Calculated properties

With DFT-LDA, we obtain for a neutral interstitial F atom in ZrHf<sub>3</sub>O<sub>8</sub> in P-4m2, #115 (48-atom cell) a maximum host-atom displacement of 0.230 Å.
Calculations on a neutral Bi interstitial in Ag3In2BiO6 in C2/m (36-atom cell) with DFT (PBEsol) yield a maximum host-atom displacement of 1.464 Å.
Calculations on neutral interstitial K in AlK<sub>2</sub>F<sub>5</sub> in P4/mmm, #123 (32-atom cell) with DFT (PBEsol) yield a maximum host-atom displacement of 0.400 Å.
Calculations on a neutral interstitial O atom in Ge<sub>3</sub>Si<sub>3</sub>N<sub>8</sub> in Imm2, #44 (28-atom cell) with DFT (PBEsol) yield a maximum host-atom displacement of 0.495 Å.
With DFT (PBEsol), we obtain for neutral interstitial I in matlockite-type BaFI (24-atom cell) a maximum host-atom displacement of 1.475 Å.
With DFT (PBEsol), we obtain for a neutral interstitial O atom in AlSc<sub>3</sub>N<sub>4</sub> in Pm-3m, #221 (32-atom cell) a maximum host-atom displacement of 0.528 Å.
Calculations on a neutral interstitial H atom in beta-Ge<sub>3</sub>N<sub>4</sub> (28-atom cell) with DFT (PBE) yield a maximum host-atom displacement of 0.286 Å.
With DFT (PBEsol), we obtain for neutral interstitial As in MoAs in P6<sub>3</sub>/mmc, #194 (32-atom cell) a maximum host-atom displacement of 0.769 Å.
With DFT (PBEsol), we obtain for a neutral O vacancy defect in spinel Ni<sub>2</sub>GeO<sub>4</sub> (28-atom cell) a maximum host-atom displacement of 0.192 Å.
With DFT (PBEsol), we obtain for a neutral O interstitial in HfGeO4 in I41/a (24-atom cell) a maximum host-atom displacement of 0.555 Å.
With DFT-LDA, we obtain for neutral interstitial Zn in 6H-ZnS (36-atom cell) a maximum host-atom displacement of 0.124 Å.
Calculations on a neutral Li interstitial in WMo3S8 in P-6m2 (48-atom cell) with PBE+D3(BJ) yield a maximum host-atom displacement of 1.390 Å.